Formula, Symmetry, Case, Functional, Result, experimental value
Al2Se4Te, "I4/m, No. 87", -, DFT (r2SCAN), volume 26.9 Å³/atom, -
Bi2La6Zn, "P-62m, No. 189", -, DFT (PBEsol), bulk modulus B 49 GPa, -
Ag2CuZn3, "Cmmm, No. 65", -, DFT (PBEsol), N(E) within ~0.4 eV of EF 0.241 states/eV per atom, -
rubidium copper trichloride(100), "I4/mcm, No. 140", 7.0 Å thick layer, DFT (PBEsol), surface energy γ 0.13 J m⁻², -
orthorhombic ruthenium diboride(110), -, 4.9 Å thick layer, PBEsol+DMFT, max. long-lived d moment (PM state) 0.038 μB; largest instantaneous d-shell moment m_inst 1.523 μB; quasiparticle mass enhancement factor m*/mb 1.118, -
GaMn3, "Pm-3m, No. 221", -, DFT (PBEsol), lattice parameter along the a axis 3.582 Å; ρ_calc 8.477 g/cm^3; mean nearest-neighbour distance 2.533 Å; mean separation ⟨d⟩ between gallium and its 12 closest neighbors 2.533 Å, "GaMn3 (tetragonal, I4/mmm): density = 7184 kg/m³ (300 K, from X-ray cell)"
L21 AlNbRu2, -, "silver-for-aluminum substitution, 1 in every 8 substituted", PET-OMat-S (machine-learned potential), substitutional energy 3.22 eV, -
ordered Ga0.5Al0.5As0.5Sb0.5(010), "Pmc21, No. 26", 21.6 Å thick layer, DFT (r2SCAN), ionization energy 4.82 eV, -